tetragonal MnFr$_2$I$_2$Cl$_4$ (space group I4/mmm)
functional: GGA-PBEsol
remark: doubtful: the cell and its end members may not have kept one structure
energy of mixing ΔE$_{mix}$ (reference states: Fr$_2$MnCl$_6$ and Fr$_2$MnI$_6$, both in space group Fm-3m): 3.566 meV per atom